At the DFT-r2SCAN level, Al₅NiCa (P4/mmm, no. 123) shows a ΔHf of -0.32 eV atom⁻¹.

At the DFT-r2SCAN level, Th5Pa3N8 (R-3m) shows a ΔHf of -1.75 eV atom⁻¹.

At the r²SCAN+rVV10 level, BaAgCsBr₄ (P2₁/m, no. 11) shows a ΔHf of -1.78 eV atom⁻¹.

According to DFT-r2SCAN, CuLa₂Si (P2₁/m, no. 11) has a ΔHf of -0.50 eV atom⁻¹.

At the r²SCAN+U level, LiCuF3 (Cc) shows a ΔHf of -2.39 eV atom⁻¹.

According to DFT-r2SCAN, ScWMo2 (Imm2) has a ΔHf of 0.12 eV atom⁻¹.

At the DFT-r2SCAN level, Sr3NpZr2N6 (C2/m) shows a ΔHf of -1.50 eV atom⁻¹.

At the r²SCAN+rVV10 level, Gd5C2Cl9 (P21/c) shows a ΔHf of -2.20 eV atom⁻¹.